Calculated properties

niobium dioxide (NbO<sub>2</sub>), freestanding sheet, +1.6% uniaxial strain along the shortest lattice vector by rev-vdW-DF2 (remark: doubtful: the cells may differ in a second way, such as a distortion that only some of them made, so their differences needn't come from the stated change) -> workfunction 7.68 eV
trigonal CoPd in P3m1, ferromagnetic configuration by DFT (PBE) -> net magnetic moment μ 1.08 Bohr magnetons per atom [experiment: CoPd (Fm-3m): saturation moment per atom = 1.16 μB (extrapolated to 0 K and infinite field, magnetic induction)]
tetragonal ordered Mg<sub>0.5</sub>Zn<sub>0.5</sub>O in P-4m2, +1.2% (001) biaxial strain by DFT (PBEsol) -> V/N 11.9 A^3/atom
rhombohedral ordered Hf<sub>0.8</sub>Zr<sub>0.2</sub>C in R-3m, -2% (0001) biaxial strain by DFT (PBEsol) -> theoretical electronic band gap 0.00 eV
hexagonal ZrVS<sub>4</sub> in P-6m2 by PBE+D3(BJ) -> lattice constant a 3.357 Å, c 11.70 Å, volumetric mass density 3.932 g/cc, mean nearest-neighbor separation 2.466 Å, shortest Zr–neighbor distance in the first coordination shell 2.528 Å, longest Zr bond length in the first coordination shell 2.528 Å
GeSi3O8 in P2/m, on the lattice of SnSi3O8 by MACE-MPA-0+D3(BJ) (machine-learned potential) -> B<sub>0</sub> 191 GPa
orthorhombic ordered CuTa<sub>0.5</sub>Nb<sub>0.5</sub>S<sub>3</sub> in Pmc2<sub>1</sub> by DFT (PBE) -> ΔE<sub>f</sub> -0.76 eV per atom
tetragonal ordered Hf<sub>0.25</sub>Zr<sub>0.75</sub>O<sub>2</sub> in P-4m2 by PW91 -> ΔE<sub>f</sub> -3.49 eV per atom
rhombohedral ordered SnS<sub>0.5</sub>Se<sub>0.5</sub> in R-3m by MACE-MPA-0 (machine-learned potential) -> elastic tensor component C<sub>44</sub> 33.00 GPa, VRH Poisson's ratio 0.330, longitudinal acoustic velocity (polycrystalline average) 3.765 km/s, aggregate shear-wave velocity V<sub>S</sub> 1.897 km/s, Debye temperature from elastic wave velocities 212.5 K
YNbO4 in I41md by PET-OMat-S (machine-learned potential) (remark: without LO-TO splitting) -> maximum zone-center phonon frequency (no LO-TO splitting) 774 cm⁻¹ [experiment: YNbO4 (M fergusonite (monoclinic), C2/c): highest zone-centre phonon = 815 cm⁻¹ (powder, Raman-active modes only, Raman spectroscopy)]
orthorhombic TaMo<sub>3</sub>Se<sub>8</sub> in Imm2, +1% (010) biaxial strain by GFN1-xTB (tight binding) -> theoretical electronic band gap 0.00 eV
orthorhombic Ni<sub>2</sub>InBi in Pmm2, at a pressure of 4 GPa by DFT (PBE) -> near-Fermi-level density of states (DOS, window half-width ≈ 0.2 eV) 0.413 states/eV per atom, average band velocity magnitude at E<sub>F</sub> 5.378 10⁵ m/s